First-principles data

1. monoclinic Rb2H2Te (space group C2/c, no. 15): r²SCAN electron effective mass 0.97 electron masses
2. rhombohedral CaGa2Sb2O7 (space group R32, no. 155): r2SCAN+rVV10 electron effective mass 0.87 electron masses